YIr on 4H-SiC(0001) by r²SCAN with HSE06 band edges (remark: this method failed its lab check) => n-type Schottky barrier 1.40 eV, p-type Schottky barrier 1.74 eV
amorphous Hf$_{0.7}$Ga$_{0.3}$O$_{1.85}$ on a Si$_3$Ge substrate by r²SCAN with hybrid band edges (remark: a learned potential made the glass; this method failed its lab check) => conduction band discontinuity (Hf$_{0.7}$Ga$_{0.3}$O$_{1.85}$ minus Si$_3$Ge) 1.527 eV, valence band discontinuity (barrier for holes from Si$_3$Ge into Hf$_{0.7}$Ga$_{0.3}$O$_{1.85}$) 3.525 eV
P63/mmc C(0001) on Fm-3m CrN(100) by r²SCAN+rVV10 with HSE06 band edges (remark: this method failed a lab check: a barrier's change between two metals on one substrate) => n-type Schottky barrier 0.44 eV, p-type Schottky barrier 1.18 eV
FeB$_4$ on Ga$_2$AsP(001) by r²SCAN with HSE06 band edges (remark: this method failed its lab check) => n-type Schottky barrier 1.06 eV, p-type Schottky barrier 0.75 eV
AuZn on AlGaN$_2$(0001) by r²SCAN with HSE06 band edges (remark: this method failed its lab check) => n-type Schottky barrier 1.76 eV, p-type Schottky barrier 2.43 eV
RuO$_2$ on 4H-SiC(000$\bar{1}$) by r²SCAN with HSE06 band edges (remark: this method failed its lab check) => n-type Schottky barrier 2.30 eV, p-type Schottky barrier 0.83 eV
TiCu2Al on diamond(110) by r²SCAN with HSE06 band edges (remark: this method failed its lab check) => n-type Schottky barrier 4.45 eV, p-type Schottky barrier 0.84 eV
film of cubic Al(111) on rhombohedral ZnSnF$_6$(01$\bar{1}$2) by r²SCAN+rVV10 with HSE06 band edges (remark: this method failed a lab check: a barrier's change between two metals on one substrate) => n-type Schottky barrier 0.11 eV, p-type Schottky barrier 6.21 eV